## Ga2Hf5Sb (space group I4/mcm)
r2SCAN results
avg. Bader vol. (Hf): 17.6 Å^3
avg. Bader vol. (Ga): 21.4 Å^3
avg. Bader vol. (Sb): 29.2 Å^3

## USr3S6 (space group R-3c)
r2SCAN results
r2SCAN band gap without spin-orbit coupling: 1.00 eV

## NaRaTaSe4 (space group P21/m)
r²SCAN+rVV10 results
V_zz(Ta): -8.53 ×10²¹ V/m²
asymmetry parameter η of the Ta EFG tensor: 0.82
magnitude of e²qQ/h at the Ta site: 654 MHz
highest-frequency Ta NQR line: 130 MHz

## HfCu2BaS4 (space group I222)
r2SCAN results
formation energy per atom: -1.34 eV atom⁻¹